NaBiS₂ (space group #166), (112̄0) facet, 6.0 Å thin film / HSE06@PBE / ionization energy 4.85 eV
6H-ZnS, (101̄0) facet, 4.4 Å thin film / PBE+D4 / ionization energy 4.87 eV; vs observed: ZnS (phase not stated): ionisation energy 7.5 eV (photothreshold)
alpha-TiNBr (space group Pmmn), sheet, 1 layer / PBE+D3(BJ) / ionization energy 6.24 eV
corundum (Al₂O₃), (101̄1) facet, 6.0 Å thin film / HSE06@PBE / ionization energy 9.38 eV
MgO (space group #216), (110) facet, 4.9 Å thin film / AM05 / ionization energy 4.88 eV; vs observed: MgO (Fm-3m): ionisation energy 6.7 eV (MIES)
AgCl, thin (001)-oriented layer, thickness ≈ 11 Å, Na substituted for the outermost Ag / r2SCAN+rVV10 / ionization energy 4.83 eV
zinc-blende SiGe, (110) facet, slab thickness 9.9 Å, H-passivated / DFT (LDA) / ionization energy 4.54 eV
Mg2Zn3Te5 (space group R3m), (010) surface, 4.4 Å film / HSE06+D3(BJ)-ATM / ionization energy 6.13 eV
LiI (space group Fm-3m), (110) surface, 8.5 Å film / DFT-PBE / ionization energy 6.00 eV; vs observed: LiI (Fm-3m): ionisation energy 7.3 eV (photoemission threshold)
GaBNP (space group #160), (112̄0) facet, 9.6 Å thin film / DFT-r2SCAN / ionization energy 5.27 eV
chalcopyrite CuGaS2 (space group I-42d), (110) surface, 5.7 Å film / DFT (LDA) / ionization energy 5.60 eV
BiSi₂TaO₈ (space group #119), (100) facet, 6.9 Å thin film / DFT-PBE / ionization energy 6.66 eV
In₂GaS₃, ultrathin sheet / HSE06@PBE / ionization energy 6.82 eV
CaHfO₂Te (space group #107), (100) facet, 7.6 Å thin film / DFT-PBEsol / ionization energy 3.04 eV
CaCN₂ (space group #166), (112̄0) facet, 5.6 Å thin film / PBE0@PBE / ionization energy 5.22 eV
ilmenite LiNbO₃, (101̄1) facet, 8.7 Å thin film / DFT-PBE / ionization energy 7.32 eV